Simulation summary

* WTiMo2Te8 (Imm2): r2SCAN+rVV10 a 3.580 Å, unit-cell parameter b 28.07 Å, unit-cell parameter c 6.242 Å, D_calc 7.647 g cm⁻³, mean distance to the closest neighbouring atom 2.732 Å